Calculated properties

the F diffusion jump along Si³⁺-O-Si³⁺ bridge 13 in SiO2/Si(110) interface model D (∠Si-O-Si = 137°) was studied in HSE06 (VASP, on a learned potential's structure, mesh: 2), where its E_f (relative to the atom in c-Si) equals -2.16 eV. the O–Si⁴⁺–O hop of Be around site 80 (∠Si–O–Si = 138° and 171°) in model A of a-SiO2 was studied in HSE06 hybrid DFT, where its E_f (relative to the atom in c-Si) equals -0.11 eV and its net energy change on hopping equals -0.170 eV. Within HSE06 (CP2K, on relaxed structures, arrangements: 3, mesh: 1, spin orbit: False), the Ga diffusion step at a thick interface between Si(001) and SiO2 (model E, Si²⁺→O→Si²⁺ pathway across site 19, Si-O-Si 150°) is found to have an E_f (relative to the atom in c-Si) of 2.84 eV. Within HSE06 hybrid DFT, an elementary sulfur diffusion step from O past Si(IV) to S occupying the O position in noncrystalline SiO2 (structural model A, site 79, Si-O-Si bridges of 137° and 138°) is found to have an E_f (relative to the atom in c-Si) of 0.79 eV, a net energy change on hopping of -1.61 eV and a migration barrier of 1.11 eV. Within HSE06 hybrid DFT, the calcium diffusion step along an O-Si⁴⁺-O unit in +2.0%-strained amorphous SiO2 (structure A, around site 110, 150° and 144° Si-O-Si bridges) is found to have an E_f (relative to the atom in c-Si) of -0.77 eV, a net energy change on hopping of -0.320 eV and a migration barrier of 2.02 eV. interfacial As migration in Si(111)/SiO2 (model A, path O-Si⁴⁺-O, site 8, Si-O-Si angles 131°, 117°) was studied in HSE06 (VASP, on relaxed structures, arrangements: 3, hybrid on mesh: True), where its E_f (relative to the atom in c-Si) equals 3.78 eV. hydrogen migrating across the O–Si(IV)–O unit around site 16 at a thick interface between Si(001) and SiO2 (model D, 131° and 139° Si–O–Si bridges) was studied in HSE06 hybrid DFT, where its E_f (relative to the atom in c-Si) equals -0.02 eV, its net energy change on hopping equals 0.600 eV and its migration barrier equals 1.21 eV. the Ge jump along Si(0)-Si(2+)-O in model A of the SiO2/Si(001) interface (entry 38, with Si-Si bond length 2.34 Å and Si-O-Si bond angle 143°) was studied in HSE06 (VASP, on a learned potential's structure, mesh: 2), where its E_f (relative to the atom in c-Si) equals 5.20 eV. Within HSE06 hybrid DFT, the Si jump Si²⁺ → O → Si³⁺ in Si(110)/SiO2 interface model D (across no. 12, Si-O-Si bond angle of 134°, strain ε = -0.1%) is found to have an E_f (relative to the atom in c-Si) of 3.56 eV, a net energy change on hopping of 0.420 eV and a migration barrier of 1.30 eV. Ge hopping along Si²⁺-O-C(for Si³⁺) at a Si(110)/SiO2 interface, model D (across 12: Si-O-Si 134°) was studied in HSE06 hybrid DFT, where its E_f (relative to the atom in c-Si) equals 2.44 eV. the phosphorus jump along the Si(II)–O–Si(II) bridge at the interface between Si(110) and SiO2 (model A, across 24, Si–O–Si bond angle 146°) was studied in r2SCAN (VASP, on a learned potential's structure, mesh: 2), where its E_f (relative to the atom in c-Si) equals 4.37 eV. Within HSE06 (CP2K, on a learned potential's structure), a single C atom hopping along the O–Si⁴⁺–O linkage around site no. 32 (θ(Si–O–Si) = 157°, 152°) at the model B Si(001)–SiO2 interface subjected to +4.0% strain is found to have an E_f (relative to the atom in c-Si) of 3.89 eV. the O–Si⁴⁺–O hop of Te around site 1 (∠Si–O–Si = 119° and 138°) in model A of a-SiO2 was studied in HSE06 hybrid DFT, where its E_f (relative to the atom in c-Si) equals 1.59 eV. Within PET-MAD (a learned potential), the S hop in model B, entry 45 (Si(001)/SiO2 interface, path Si(0)-Si(+2)-Ge with substitutional Ge_O, r(Si-Si) = 2.33 Å, θ(Si-O-Si) = 149°) at ε = +1.0% is found to have an E_f (relative to the atom in c-Si) of -1.19 eV. As migration along Si³⁺–O–Ge (Ge substituting for Si³⁺) at the Si(001)/SiO2 interface (model B, across bridge 6, Si–O–Si angle 137°) was studied in r2SCAN (CP2K, relaxed, cutoff ry: 1200, force limit: 0.02, mesh: 1, spin orbit: False), where its E_f (relative to the atom in c-Si) equals 3.94 eV. Within HSE06 hybrid DFT, Ge diffusion via the O-Sn-O path around site 16 in SiO2/Si(110) interface model B at a strain of +2.0% (Sn on a Si⁴⁺ site, Si-O-Si bond angles of 136° and 135°) is found to have an E_f (relative to the atom in c-Si) of 3.25 eV. Te jump around site 31 in a-SiO2 model E (path As→Si⁴⁺→CH2, As and CH2 on O sites, Si-O-Si = 120°, 120°) was studied in r2SCAN (VASP, relaxed, arrangements: 3, force limit: 0.01), where its E_f (relative to the atom in c-Si) equals -1.79 eV. Pb hopping along O-Ge(for Si⁴⁺)-O at a Si(111)/SiO2 interface, model B (around 1: Si-O-Si 124° and 143°) was studied in HSE06 (VASP, on relaxed structures, arrangements: 3), where its E_f (relative to the atom in c-Si) equals 1.54 eV. I hopping along Si³⁺-Si³⁺-O in amorphous SiO2 with an oxygen vacancy (entry 3: Si-Si 2.32 Å, Si-O-Si 119°) was studied in r2SCAN (VASP, relaxed, arrangements: 3), where its E_f (relative to the atom in c-Si) equals -1.75 eV. the Mg diffusion hop via O-Sn-O, with Sn on the Si⁴⁺ site, in SiO2/Si(110) interface model A (around site 20, ∠Si-O-Si = 139° and 135°) was studied in HSE06 (CP2K, on relaxed structures), where its E_f (relative to the atom in c-Si) equals -6.39 eV. Within HSE06 hybrid DFT, a single bismuth atom diffusing along the Si⁰–Si⁺¹–O route at the model B interface of (001) silicon with SiO2 (entry 66, with a 2.44 Å Si–Si bond and a 167° Si–O–Si angle) is found to have an E_f (relative to the atom in c-Si) of 2.10 eV. the platinum jump along the Si²⁺–O–Si⁴⁺ bridge at the +2.0% strained SiO2/Si(110) interface (model D, across 30, Si–O–Si angle of 163°) was studied in HSE06 hybrid DFT, where its E_f (relative to the atom in c-Si) equals 2.05 eV and its migration barrier equals 0.68 eV. a single antimony atom diffusing along the Si⁰–Si⁺¹–O route at the model B interface of (001) silicon with SiO2 (entry 66, with a 2.44 Å Si–Si bond and a 167° Si–O–Si angle) was studied in r2SCAN (CP2K, relaxed, arrangements: 3, basis: TZVP, cutoff ry: 1200, force limit: 0.025, spin orbit: False), where its E_f (relative to the atom in c-Si) equals 1.33 eV. B migration along Se–Si⁴⁺–O (Se substituting for O) at the Si(111)/SiO2 interface (model B, around site 27, Si–O–Si angles 142° and 136°) was studied in HSE06 (VASP, on relaxed structures, arrangements: 3), where its E_f (relative to the atom in c-Si) equals 1.02 eV. Within HSE06 hybrid DFT, the silicon atom jump along Si(III)–Ge–O, with germanium in place of a second Si(III), at entry 6 (2.32 Å Si–Si distance, 155° Si–O–Si angle) of -2.2%-strained amorphous SiO2 hosting an oxygen vacancy is found to have an E_f (relative to the atom in c-Si) of 3.39 eV, a net energy change on hopping of -0.830 eV and a migration barrier of 1.14 eV. Within PET-MAD (a learned potential, repeats: 2x2x1), Si diffusion via Si⁰-C-O (C on the Si⁺ site) in SiO2/Si(110) interface model G (entry 55, d(Si-Si) = 2.34 Å, ∠Si-O-Si = 150°) at strain ε = +1.0% is found to have an E_f (relative to the atom in c-Si) of 2.75 eV. Within HSE06 (CP2K, on a learned potential's structure), an O–Si(IV)–O jump of oxygen in a-SiO2 (model A, site 80, ∠Si–O–Si = 138°, 171°) is found to have an E_f (relative to the atom in c-Si) of 4.54 eV. the N jump along C–O–Si(IV) (substitutional C at one Si(IV) site) in amorphous SiO2 model A (across 2: Si–O–Si = 123°) was studied in r2SCAN (VASP, on a learned potential's structure, repeats: 2x2x1), where its E_f (relative to the atom in c-Si) equals 1.89 eV.